Simulation summary

PdPtSn2S8 in P-1, triclinic was studied in TASK, where its calculated smallest direct gap equals 1.358 eV.